First-principles data

With SevenNet-0+D3(BJ) (machine-learned potential), we obtain for InAlSb2 (R3m) (-2% uniaxial strain along [0001]) a volume per atom of 31.8 Å^3/atom.